First-principles data

compound & case & functional & remark & reaction energy per molecule (from the uncoated surface and the gas, negative if favourable) [eV] \\
\hline
bare Mo(110) substrate & ordered monolayer of the carboxylic acid C12H22O2 (R-COOH → RCOO* + ½ H2, R = undec-10-enyl), 4.77 molecules/nm², 1 per cell & r²SCAN+rVV10 on rev-vdW-DF2 geometries & not checked against measurements; a carboxylate has bent over, and binds through its carbon too & -3.30 \\